DFT results

Task: estimate the PBEsol+DMFT at 600 K, paramagnetic result for rock-salt cobalt(II) oxide (double counting: following, kelvin: 600).
Answer: PM-phase electronic gap within DMFT 3.2 eV, maximum persistent local moment μ_loc (one Cartesian component, paramagnetic DMFT) 2.9 μ_B and maximum DMFT instantaneous local moment √⟨m_z²⟩ 2.89 μ_B